r2SCAN meta-GGA run on Sr2NiRh3 (space group R-3m) finished: avg. Bader charge (Sr) = 1.26 e, avg. Bader charge (Ni) = -0.26 e, avg. Bader charge (Rh) = -0.76 e
r2SCAN meta-GGA run on La2Ni4Ge3Sb (space group P4mm) finished: avg. Bader charge (La) = 1.54 e, avg. Bader charge (Ni) = -0.31 e, avg. Bader charge (Ge) = -0.44 e, avg. Bader charge (Sb) = -0.51 e
r2SCAN meta-GGA run on Mg2RhTe (space group Cmcm) finished: avg. Bader charge (Mg) = 1.53 e, avg. Bader charge (Rh) = -1.93 e, avg. Bader charge (Te) = -1.13 e
r2SCAN meta-GGA run on La4Ag2Au3 (space group C2/m, #12) finished: avg. Bader charge (La) = 1.39 e, avg. Bader charge (Ag) = -0.77 e, avg. Bader charge (Au) = -1.34 e
r2SCAN meta-GGA run on La2Pd5Ga (space group I4mm) finished: avg. Bader charge (La) = 1.59 e, avg. Bader charge (Pd) = -0.69 e, avg. Bader charge (Ga) = 0.27 e
r²SCAN+rVV10 run on La4AuO4I3 (space group Amm2, #38) finished: avg. Bader charge (La) = 2.05 e, avg. Bader charge (Au) = -0.72 e, avg. Bader charge (O) = -1.35 e, avg. Bader charge (I) = -0.69 e
r2SCAN meta-GGA run on Mg2TiPt3 (space group P4/mmm, #123) finished: avg. Bader charge (Mg) = 1.61 e, avg. Bader charge (Ti) = 1.51 e, avg. Bader charge (Pt) = -1.58 e
r²SCAN+U run on CaCr3O(PO4)3 (space group P2_1/m, #11) finished: avg. Bader charge (Ca) = 1.69 e, avg. Bader charge (Cr) = 1.96 e, avg. Bader charge (P) = 3.89 e, avg. Bader charge (O) = -1.48 e